First-principles data

crystal; space group; system; functional; remark; result
intermetallic TiNi4Au; #216; -; r²SCAN+rVV10; -; density of states within about 0.4 eV of the Fermi level 0.700 states/eV per atom
AgZnGaTe3 (silver zinc gallium telluride); #8; (010) slab, 6.5 Å film; mTASK; -; calculated smallest direct gap 1.932 eV
Ca2AlSi; -; (010) film, about 11 Å thick (on the ordered crystal's own axes), with Zr for the outermost Ca; HSE06; -; calculated band gap 0.00 eV
Y2ScIn3Se6 (yttrium scandium indium selenide); #12; Ca_Y, 1 in 6; PBEsol; doubtful; substitution energy 0.57 eV
intermetallic Ti2Nb; -; thin (001)-oriented layer, about 13 Å thick, with Hf for the outermost Ti; MGGAC; -; work function 3.38 eV
Cu2Fe3Al3; Immm; -; r²SCAN; doubtful: it relaxed to a cell whose proportions differ from the given one's by over 8%; volume 12.5 Å³ per atom
La2BiS (lanthanum bismuth sulfide); #166; Sr_La, 1 in 14; BLYP; doubtful: it includes the strain energy of another functional's geometry; substitution energy -0.11 eV
potassium cyanide (KCN); #59; (001) slab, 15.8 Å film; PBEsol; -; ionization potential 6.35 eV